{"formula": "monoclinic IrHf2ZrSi4", "sg": "Pm", "xc": "PBEsol", "mean first-shell distance at the Hf site [Å]": 2.951}
{"formula": "tetragonal HfZrPb2O6", "sg": "P4mm", "xc": "PBE", "remark": "doubtful", "mean first-shell distance at the Hf site [Å]": 1.979}